{"compound": "gas-phase reaction Al(CH3CH(CH2)CH3)Br2 → Al(CH3CH(CH2)CH3)Br + Br", "method": "a collision-limit estimate on ωB97M-V//PBE0-D3(BJ) with Lindemann falloff", "remark": "not checked against measurements", "decadic logarithm of the maximum rate coefficient in s⁻¹ at 300 °C in 100 Pa of N2": -21.7}
{"compound": "the gas-phase reaction SiCl3N(CH3)2 → SiCl3N(CH2)(CH3) + H", "method": "a collision-limit estimate on CCSD(T)//PBE0-D3(BJ) with Lindemann falloff", "remark": "not checked against measurements", "decadic logarithm of the maximum rate coefficient in s⁻¹ at 300 °C in 100 Pa of N2": -18.1}
{"compound": "gas-phase reaction SiI3N(C(CH3)(NCH(CH3)2))(CH(CH3)2) → SiI2N(C(CH3)(NCH(CH3)2))(CH(CH3)2) + I", "method": "a collision-limit estimate on ωB97M-V//PBE0-D3(BJ) with Lindemann falloff", "remark": "not checked against measurements", "decadic logarithm of the maximum rate coefficient in s⁻¹ at 300 °C in 100 Pa of N2": -4.6}
{"compound": "gas-phase reaction Zn(C2H5)F → ZnF + C2H5", "method": "a collision-limit estimate on PBE0-D3(BJ) with Lindemann falloff", "remark": "not checked against measurements", "decadic logarithm of the maximum rate coefficient in s⁻¹ at 300 °C in 100 Pa of N2": -7.8}
{"compound": "the gas-phase reaction vtms → Si(CH3)3 + CH2CH", "system": "vtms: vinyltrimethylsilane, SiC5H12", "method": "a collision-limit estimate on ωB97M-V//PBE0-D3(BJ) with Lindemann falloff", "remark": "not checked against measurements", "decadic logarithm of the maximum rate coefficient in s⁻¹ at 300 °C in 100 Pa of N2": -19.7}
{"compound": "the gas-phase reaction SiCl2(CH3)2 → SiCl2CH3 + CH3", "method": "a collision-limit estimate on r2SCAN-D4//PBE0-D3(BJ) with Lindemann falloff", "remark": "not checked against measurements", "decadic logarithm of the maximum rate coefficient in s⁻¹ at 300 °C in 100 Pa of N2": -13.9}
{"compound": "gas-phase reaction BH2N(C(CH3)(NCH(CH3)2))(CH(CH3)2) → BH2N(C(CH3)(NCH(CH3)2))(CHCH3) + CH3", "method": "a collision-limit estimate on PBE0-D3(BJ) with Lindemann falloff", "remark": "not checked against measurements", "decadic logarithm of the maximum rate coefficient in s⁻¹ at 300 °C in 100 Pa of N2": -8.9}
{"compound": "gas-phase reaction Al(acac)Cl2 → AlCl2 + acac", "system": "acac: acetylacetonate", "method": "a collision-limit estimate on ωB97M-V//PBE0-D3(BJ) with Lindemann falloff", "remark": "not checked against measurements", "decadic logarithm of the maximum rate coefficient in s⁻¹ at 300 °C in 100 Pa of N2": -32.7}
{"compound": "gas-phase reaction Sc(N(CH3)2)3 → ScH(N(CH3)2)2 + CH3NCH2", "method": "transition-state theory on CCSD(T)//PBE0-D3(BJ) with Lindemann falloff", "remark": "the same calculation in ωB97M-V missed its lab check on main-group rates; the saddle lies below the separated products", "decadic logarithm of the maximum rate coefficient in s⁻¹ at 300 °C in 100 Pa of N2": 1.2}
{"compound": "gas-phase reaction Rh(CH2CHCH2)(CO)2 → Rh(CO)2 + CH2CHCH2", "method": "a collision-limit estimate on ωB97M-V//PBE0-D3(BJ) with Lindemann falloff", "remark": "not checked against measurements", "decadic logarithm of the maximum rate coefficient in s⁻¹ at 300 °C in 100 Pa of N2": -9.2}
{"compound": "the gas-phase reaction Hf(CH3O)(MeCp)2(CH3) → Hf(MeCp)2(CH3) + CH3O", "method": "a collision-limit estimate on ωB97M(2)//PBE0-D3(BJ) with Lindemann falloff", "remark": "not checked against measurements", "decadic logarithm of the maximum rate coefficient in s⁻¹ at 300 °C in 100 Pa of N2": -21.6}
{"compound": "gas-phase reaction SiH2Br2 → SiHBr2 + H", "method": "a collision-limit estimate on ωB97M-V//PBE0-D3(BJ) with Lindemann falloff", "remark": "not checked against measurements", "decadic logarithm of the maximum rate coefficient in s⁻¹ at 300 °C in 100 Pa of N2": -19.4}